{"compound": "tetragonal LaC2", "space_group": "No. 139", "system": "r²SCAN geometry", "method": "LAK + Boltzmann transport with a constant mean free path", "remark": "the same calculation in r2SCAN missed its lab check", "ordinary Hall coefficient for B ∥ a and ωcτ ≪ 1 at 295 K (RH < 0 for electrons) [×10⁻¹⁰ m³/C]": -2.81, "low-field ordinary Hall coeff. (295 K, B ∥ c, n-type negative) [×10⁻¹⁰ m³/C]": -2.81, "direction-averaged ordinary low-field Hall coefficient RH at 295 K (negative for electrons) [×10⁻¹⁰ m³/C]": -2.81}
{"compound": "Mo5Si3", "space_group": "No. 140", "system": "Mo_Si-V_Si pair", "method": "PBEsol", "remark": "the same calculation in r2SCAN missed its lab check on diffusion in compounds", "effective E_f of the defect in stoichiometric material at 300 °C [eV]": 2.95}
{"compound": "β-Ga2O3", "system": "C_O, 4i site, CN = 3 (Ga), mean d = 1.87 Å", "method": "r2SCAN", "QTAIM charge of the C atom with the defect in the +4 charge state [e]": 1.27, "QTAIM charge of the C atom with the defect in the +3 charge state [e]": 0.62, "QTAIM charge of the C atom with the defect in the +2 charge state [e]": 0.27, "QTAIM charge of the C atom with the defect in the +1 charge state [e]": -0.41, "QTAIM charge of the C atom with the defect in the 0 charge state [e]": -0.81, "QTAIM charge of the C atom with the defect in the -1 charge state [e]": -1.30}
{"compound": "the reaction CH2CH* → CH2C* + H* on Al/Ir-terminated IrAl(110)", "method": "RPBE//rev-vdW-DF2", "intrinsic activation energy of the surface step, from the adsorbed reactant [eV]": 0.67}